Computed values

Cr$_{2}$Al (I4/mmm) by r²SCAN (remark: without LO-TO splitting) → highest zone-center phonon frequency 325 cm-1
Ba$_{2}$YSe$_{3}$ (C2/m) by r²SCAN+rVV10 (remark: without LO-TO splitting) → highest zone-center phonon frequency 175 cm-1
BaAu$_{2}$O$_{2}$ (I4$_{1}$/amd) by r²SCAN (remark: without LO-TO splitting) → highest zone-center phonon frequency 537 cm-1
LaPt$_{2}$Si$_{2}$ (P4/nmm) by r²SCAN (remark: has imaginary modes; without LO-TO splitting) → highest zone-center phonon frequency 342 cm-1
ScCo2Si2 (I4/mmm) by r²SCAN (remark: without LO-TO splitting) → highest zone-center phonon frequency 490 cm-1
BaMn(SeO$_{4}$)$_{2}$ (R$\bar{3}$) by r²SCAN+U (remark: without LO-TO splitting) → highest zone-center phonon frequency 888 cm-1
Ti2Ru3As2 (R3m) by r²SCAN (remark: without LO-TO splitting) → highest zone-center phonon frequency 288 cm-1
BaIr$_{2}$B$_{2}$ (I4/mmm) by r²SCAN (remark: without LO-TO splitting) → highest zone-center phonon frequency 584 cm-1
Cu$_{2}$NiO$_{2}$ (C2/c) by r²SCAN+U (remark: without LO-TO splitting) → highest zone-center phonon frequency 635 cm-1
CaGd2O4 (Pnma) by r²SCAN (remark: without LO-TO splitting) → highest zone-center phonon frequency 620 cm-1
MgNi$_{4}$O$_{8}$ (R$\bar{3}$m) by r²SCAN+U (remark: without LO-TO splitting) → highest zone-center phonon frequency 661 cm-1
Ba3GeO5 (P-43m) by r²SCAN (remark: without LO-TO splitting) → highest zone-center phonon frequency 745 cm-1
LiCdCoF$_{6}$ (C2/c) by r²SCAN+U (remark: has imaginary modes; without LO-TO splitting) → highest zone-center phonon frequency 594 cm-1
Sr5Si2P6 (Pbam) by r²SCAN+rVV10 (remark: without LO-TO splitting) → highest zone-center phonon frequency 459 cm-1
Al$_{2}$WO$_{6}$ (P4$_{2}$/mnm) by r²SCAN (remark: without LO-TO splitting) → highest zone-center phonon frequency 905 cm-1
Mo$_{3}$Se$_{2}$S$_{4}$ (P$\bar{6}$m2) by r²SCAN+rVV10 (remark: without LO-TO splitting) → highest zone-center phonon frequency 466 cm-1
ordered Ga$_{0.75}$Al$_{0.25}$Sb (P$\bar{4}$3m) by r²SCAN+rVV10 (remark: without LO-TO splitting) → highest zone-center phonon frequency 320 cm-1
Ca$_{4}$PdO$_{6}$ (R$\bar{3}$c) by r²SCAN (remark: without LO-TO splitting) → highest zone-center phonon frequency 600 cm-1
Ag2RuF8 (C2/m) by r²SCAN (remark: without LO-TO splitting) → highest zone-center phonon frequency 642 cm-1
Cs$_{2}$AgCl$_{3}$ (Pnma) by r²SCAN+rVV10 (remark: without LO-TO splitting) → highest zone-center phonon frequency 208 cm-1
BiHgN (C2/m) by r²SCAN+rVV10 (remark: without LO-TO splitting) → highest zone-center phonon frequency 2355 cm-1
Sc$_{3}$AlO$_{6}$ (R$\bar{3}$) by r²SCAN (remark: without LO-TO splitting) → highest zone-center phonon frequency 709 cm-1
Sn$_{3}$Se$_{2}$S$_{2}$ (C2/m) by r²SCAN+rVV10 (remark: without LO-TO splitting) → highest zone-center phonon frequency 280 cm-1
La$_{2}$ZnNiO$_{6}$ (R$\bar{3}$) by r²SCAN+U (remark: without LO-TO splitting) → highest zone-center phonon frequency 659 cm-1
Ba$_{2}$CuO$_{2}$Br (R$\bar{3}$m) by r²SCAN+rVV10 (remark: without LO-TO splitting) → highest zone-center phonon frequency 649 cm-1
(NH$_{4}$)$_{2}$S$_{2}$O$_{8}$ (P2$_{1}$/c) by r²SCAN+rVV10 (remark: without LO-TO splitting) → highest zone-center phonon frequency 3454 cm-1
Ag$_{2}$InGaSe$_{4}$ (I$\bar{4}$) by r²SCAN+rVV10 (remark: without LO-TO splitting) → highest zone-center phonon frequency 241 cm-1
HoCoGe (Pnma) by r²SCAN (remark: without LO-TO splitting) → highest zone-center phonon frequency 223 cm-1
ZnBeTe$_{2}$ (Cm) by r²SCAN+rVV10 (remark: without LO-TO splitting) → highest zone-center phonon frequency 470 cm-1
TaMnP (Pnma) by r²SCAN (remark: without LO-TO splitting) → highest zone-center phonon frequency 409 cm-1
KNaSi$_{2}$O$_{5}$ (P2$_{1}$/c) by r²SCAN (remark: without LO-TO splitting) → highest zone-center phonon frequency 1154 cm-1
GdCu3Fe4O12 (Im-3) by r²SCAN+U (remark: without LO-TO splitting) → highest zone-center phonon frequency 604 cm-1